## C10H8Dy2N4O14S in C2/c, self-trapped electron
r2SCAN+rVV10 results
remark: the carrier may be free
E_trap: 0.75 eV
E_c − E_t: 1.65 eV
lattice deformation energy: 0.90 eV